DFT results

Tetrakis(dimethylamido)zirconium adsorbed on a full inhibitor layer of (dimethylamino)trimethylsilane (bound by SiMe3(NMe2) → SiC5H14N* + ½ H2; 2.0 per nm²) on bare W(110) (1.48 nm² cell, gas at 10 Pa) was studied in transition-state theory on r²SCAN+rVV10 (remark: not checked against measurements; with estimated vibrations), where its log10 of the equilibrium fractional coverage by the intact molecule, ignoring reactions (250 °C) equals -9.2. Within transition-state theory on optB88-vdW//r²SCAN+rVV10, tricarbonyl(trimethylenemethane)ruthenium adsorbed on a full inhibitor layer of trimethoxy(propyl)silane (bound by Si(nPr)(OMe)3 + H* → SiC5H13O2* + CH4O; 2.8 per nm²), less one molecule per cell, on OH-terminated amorphous SiO2 (4.1 OH nm⁻²) (1.45 nm² cell, gas at 10 Pa) (remark: not checked against measurements; one patch of a glass that a learned potential made; the slab has a lower form; with estimated vibrations) is found to have a log10 of the equilibrium fractional coverage by the intact molecule, ignoring reactions (250 °C) of -4.0.